Simulation summary

BiTiS<sub>3</sub> [Pnma] by r2SCAN+rVV10 -> size of the Ti NMR quadrupolar coupling C<sub>Q</sub> 27.3 MHz, position of the highest-frequency peak in the titanium NQR spectrum 5.84 MHz